Computed values

triclinic BrCd2Cl5Li2 (space group P1) was studied in MACE-MPA-0 (machine-learned potential) (remark: without LO-TO splitting), where its top zone-centre optical mode equals 262 cm^-1.
tetragonal AlCuS4Sn (space group I-4) was studied in MACE-MPA-0 (machine-learned potential) (remark: without LO-TO splitting), where its top zone-centre optical mode equals 393 cm^-1.
cubic InSrZn2 (space group F-43m) was studied in DFT-HSE06, where its mean atomic volume equals 23.6 Å³ per atom.
CsGeO6I (space group P312) was studied in DFT-r2SCAN, where its εs equals 7.1.
Cu3TaS2Te2 (space group Cmm2) was studied in MS-PBEl, where its calculated lowest direct band-gap energy E_dir equals 1.746 eV.
tetragonal Be2P4SiSn (space group I-4) was studied in PET-OMAD-S (machine-learned potential), where its ΔHf equals -0.30 eV/atom.
cubic Ni5Ta (space group F-43m) (+2.4% uniaxial deformation along [111], cell otherwise fixed) was studied in DFT-r2SCAN, where its minimum optical phonon frequency ω_min at the Γ point (imaginary modes negative) equals 98.33 cm^-1.
Within SOGGA, cubic Pd2SnY (space group Fm-3m) (under an applied pressure of 5 GPa) (remark: without LO-TO splitting) is found to have a top zone-centre optical mode of 191 cm^-1.
AgAlCl4 (space group I-4) was studied in rVV10 (remark: doubtful: it relaxed to a cell whose proportions differ from the given one's by over 8%), where its ΔHf equals -1.36 eV/atom.
Within DFT-PBEsol, hexagonal BaSr (space group P63/mmc) (remark: doubtful) is found to have a ⟨vF⟩ of 2.286 10⁵ m/s.
Within HSE12s, zinc gallate spinel is found to have a calculated bandgap energy of 4.85 eV.
orthorhombic CsHIRb3Te (space group Imm2) was studied in DFT-PBEsol, where its isotropic aggregate VS equals 1.266 km/s and its θD from elastic constants equals 121.7 K.